Computed values

tetragonal SrCu₂Se₂ (I4/mmm) by PBEsol => shear modulus (Hill average) 23.57 GPa, Young's modulus (Hill average) 63.62 GPa, elastic constant C11 131.4 GPa, elastic constant C12 28.29 GPa, elastic constant C13 49.11 GPa
NiPtCuAl (Pmmm) by HSE06 => density of states within about 0.2 eV of the Fermi level 0.217 states/eV per atom, shear modulus (Hill average) 86.40 GPa, Young's modulus (Hill average) 225.3 GPa, Poisson's ratio (Hill average) 0.304, longitudinal speed of sound in a polycrystal 5.206 km/s, transverse speed of sound in a polycrystal 2.763 km/s
tetragonal In₂SnS (I-42d) by N12 => volume 31 Å³/atom
tetragonal MgCd₂Sn (P4/mmm) by r2SCAN (remark: without LO-TO splitting) => highest zone-center phonon 182 cm-1